Formula & Symmetry & System & Theory & Remark & Result \\
\hline
B12 La1 Pb1 & #123 & - & DFT-PBEsol & - & formation energy -0.20 eV per atom \\
stannite Ag$_{2}$ZnSnTe$_{4}$ & - & -3% uniaxial strain along [001] & DFT-PBEsol & - & mean transverse strain 1.286 % \\
fluorite-type Al$_{2}$Cu & #225 & +3% biaxial strain in the (001) plane & DFT-PBEsol & - & lowest optical phonon at the zone centre (negative if imaginary) 243.4 cm⁻¹ \\
Cr1 Mo2 N4 Nb1 & #10 & +1.5% biaxial strain in the (100) plane & MACE-MPA-0 (machine-learned potential) & - & energy relative to the unstrained cell 8.881 meV/atom; mean in-plane stress, positive in tension 9.443 GPa \\
C3 Si3 Sn2 & #6 & - & DFT (LDA) & - & volume 16.2 Å³ per atom \\
WMoS3Se & - & sheet & DFT-PBEsol & - & formation energy -0.86 eV per atom \\
PdNb2Se6 & - & sheet & DFT-r2SCAN & - & mean distance to the nearest neighbour 2.531 Å; height between the outermost atoms 3.878 Å; lattice constant a 3.401 Å; lattice constant b 19.03 Å; mean distance from the Se site to its 3 nearest neighbours 2.601 Å \\
O3 Ta1 Tl1 & #57 & - & DFT-PBEsol & - & density 8.138 g/cm³; mean distance to the nearest neighbour 1.976 Å; lattice constant a 6.175 Å; mean distance from the Ta site to its 4 nearest neighbours 1.861 Å \\
AgCuAl2 & Pmm2 & +3% uniaxial strain along [001] & EAM (force field) & doubtful: it relaxed to a cell whose proportions differ from the given one's by over 8% & volume 15.9 Å³ per atom \\
ZrRuN2 & R-3m & - & MACE-MPA-0 (machine-learned potential) & - & volume 10.9 Å³ per atom \\
O2 Th1 & #225 & +1% biaxial strain in the (001) plane & DFT (LDA) & doubtful & mean electron effective mass 1.50 electron masses \\
CoSnO3 & R-3 & - & DFT-PBEsol & - & largest spin moment on one atom 2.497 μB \\